Ga3Ge (Fm-3m)
functional: r2SCAN+rVV10
net spin moment: 0.0 Bohr magnetons per atom

rhombohedral Mn₇(As₃O₆)₂(OH)₈ (#148)
functional: r2SCAN+U+rVV10
remark: the magnetic order is undecided
net spin moment: 0.1 Bohr magnetons per atom

tetragonal Zn₂SnS₄ (zinc tin sulfide) (#82)
functional: r2SCAN meta-GGA
net spin moment: 0.0 Bohr magnetons per atom

Na2BiSbSe4 (Imma)
functional: r2SCAN+rVV10
net spin moment: 0.0 Bohr magnetons per atom

monoclinic Na₂GaAlO₄ (sodium gallium aluminum oxide) (#10)
functional: r2SCAN meta-GGA
net spin moment: 0.0 Bohr magnetons per atom

tetragonal Li₂LaMg₁₂InS₁₆ (#123)
functional: r2SCAN meta-GGA
net spin moment: 0.0 Bohr magnetons per atom

La24V7BO48 (Pm)
functional: r2SCAN+U
remark: the magnetic order is undecided
net spin moment: 0.2 Bohr magnetons per atom

rhombohedral CaPb₂MgO₆ (calcium lead magnesium oxide) (#148)
functional: r2SCAN meta-GGA
net spin moment: 0.0 Bohr magnetons per atom

Hf4Ge4H (R3m)
functional: r2SCAN meta-GGA
net spin moment: 0.0 Bohr magnetons per atom

monoclinic Ba₄Ni₂Ir₃In intermetallic (#10)
functional: r2SCAN meta-GGA
remark: the magnetic order is undecided
net spin moment: 0.0 Bohr magnetons per atom

antifluorite Rb₂O
functional: r2SCAN meta-GGA
net spin moment: 0.0 Bohr magnetons per atom

Ga7As5Se3 (P213)
functional: r2SCAN+rVV10
net spin moment: 0.0 Bohr magnetons per atom

orthorhombic Hg₄CdTe₅ (mercury cadmium telluride) (#46)
functional: r2SCAN+rVV10
net spin moment: 0.0 Bohr magnetons per atom

cubic Sc₂Ni₂₁B₆ (scandium nickel boride) (#225)
functional: r2SCAN meta-GGA
net spin moment: 0.0 Bohr magnetons per atom

SrHfN2 (Pna21)
functional: r2SCAN meta-GGA
net spin moment: 0.0 Bohr magnetons per atom

monoclinic KBa₁₁Mn₂₃BP₂₄ (#8)
functional: HSEsol
remark: the magnetic order is undecided
net spin moment: 0.1 Bohr magnetons per atom